Calculations on Li₄MnFe₃As₄O₁₆ (space group Pm, No. 6) with PBE+U (remark: not the ground state) yield a magnetic moment of 0.61 μB/atom.

Calculations on a MoCoSi(110) slab (space group F4̄3m, No. 216) (9.7-Å-thick slab) with optB86b-vdW yield a magnetic moment of 0.01 μB/atom.

With r²SCAN, we obtain for a NiNbO₄(001) slab (space group P2/c, No. 13) (7.5-Å-thick slab) a magnetic moment of 0.17 μB/atom.

Calculations on the (101) surface of FeSn2 (space group I4/mcm) (10.2 Å film) with r²SCAN (remark: not the ground state) yield a magnetic moment of 0.73 μB/atom.

Calculations on a free-standing 2D crystal of TiCrBr₆ with LDA yield a magnetic moment of 0.50 μB/atom.

Calculations on a free-standing 2D crystal of 2H-VS₂ (2-layer slab) with LDA yield a magnetic moment of 0.00 μB/atom.

Calculations on a film with its surfaces parallel to the (110) planes of RhAl (approximately 8 Å thick, with Fe on the outermost Al sites) with PBE yield a magnetic moment of 0.96 μB/atom.

Calculations on the (11-20) surface of FePdSi4 (space group R-3m) (3.8 Å film) with PBEsol yield a magnetic moment of 0.14 μB/atom.

Calculations on KCrSbAsS₇ (space group P1, No. 1) with PBEsol yield a magnetic moment of 0.27 μB/atom.

With PBEsol, we obtain for a B2 MnRh(110) slab (8.5-Å-thick slab) a magnetic moment of 2.00 μB/atom.

Calculations on the (110) surface of GdScSi2 (space group Amm2) (8.4 Å film) with r²SCAN yield a magnetic moment of 1.87 μB/atom.

With PBE, we obtain for Pd₂PtNi₁₂ (space group C2/m, No. 12) a magnetic moment of 0.59 μB/atom.

With PBE, we obtain for a CoCu(112̄0) slab (space group P6̄m2, No. 187) (8.6-Å-thick slab) (remark: doubtful) a magnetic moment of 0.81 μB/atom.

Calculations on a fcc Co(001) slab (3.5-Å-thick slab) with PBE yield a magnetic moment of 1.78 μB/atom.

With PBEsol, we obtain for Mn₃ZnN (space group Pm3̄m, No. 221) a magnetic moment of 0.76 μB/atom.

Calculations on a Fe₂CoCu(110) slab (space group Pmmm, No. 47) (8.3-Å-thick slab) with revPBE yield a magnetic moment of 1.75 μB/atom.

With r²SCAN, we obtain for a C40 VSi₂(0001) slab (space group P6₄22, No. 181) (6.4-Å-thick slab) a magnetic moment of 0.37 μB/atom.

Calculations on a FeCoB₂(010) slab (space group Amm2, No. 38) (5.7-Å-thick slab) with PBE yield a magnetic moment of 0.46 μB/atom.

With LDA, we obtain for a MnFeNi₂(100) slab (space group I4̄m2, No. 119) (7.0-Å-thick slab) (remark: not the ground state; doubtful) a magnetic moment of 0.88 μB/atom.

Calculations on MgCoF4 (space group Cmmm) with PBEsol yield a magnetic moment of 0.50 μB/atom.

Calculations on a sheet of CuFeI4 (space group P2/m) (1 layer) with LDA yield a magnetic moment of 0.73 μB/atom.

With PW91, we obtain for a film with its surfaces parallel to the (001) planes of WMo₂ (film thickness ~13 Å, {110}-oriented with respect to the parent cubic axes, Co in place of the outermost Mo) a magnetic moment of 0.35 μB/atom.

With LDA, we obtain for a film with its surfaces parallel to the (110) planes of ZnO (approximately 9 Å thick, with Ni on the outermost Zn sites) a magnetic moment of 0.33 μB/atom.

Calculations on CrNbSe4 (space group Pmn21) with LDA yield a magnetic moment of 0.39 μB/atom.

Calculations on a free-standing 2D crystal of ZrVS₄ with BLYP yield a magnetic moment of 0.17 μB/atom.

With PBEsol, we obtain for a CuAl2-type FeGe₂(101) slab (7.5-Å-thick slab) (remark: not the ground state) a magnetic moment of 0.44 μB/atom.

With PBE, we obtain for the (101) surface of BaCo2As2 (space group I4/mmm) (11.0 Å film) (remark: doubtful) a magnetic moment of 0.00 μB/atom.

With r²SCAN, we obtain for the (100) surface of ThCo2Si2 (space group I4/mmm) (8.0 Å film) a magnetic moment of 0.00 μB/atom.

Calculations on CsCrP₂Te₇ (space group C2, No. 5) with HSEsol yield a magnetic moment of 0.27 μB/atom.

With LDA, we obtain for a monoclinic Co₃Se₄(001) slab (10.6-Å-thick slab) a magnetic moment of 0.00 μB/atom.

With HSE03, we obtain for a free-standing 2D crystal of FeCl₃ (remark: not the ground state) a magnetic moment of 1.25 μB/atom.

Calculations on MnCdV2O7 (space group C2) with PBE yield a magnetic moment of 0.45 μB/atom.